PBEsol+DMFT run on Ta2VN3 (R32) finished: maximum PM-phase persistent d-shell moment = 0.091 Bohr magnetons, largest instantaneous d-electron local moment = 1.642 Bohr magnetons, quasiparticle mass enhancement factor m*/mb = 1.121
PBEsol+DMFT run on TiPdAu2(100) (Pmmn), 7.0 Å thick layer finished: maximum PM-phase persistent d-shell moment = 0.466 Bohr magnetons, largest instantaneous d-electron local moment = 1.693 Bohr magnetons, quasiparticle mass enhancement factor m*/mb = 1.322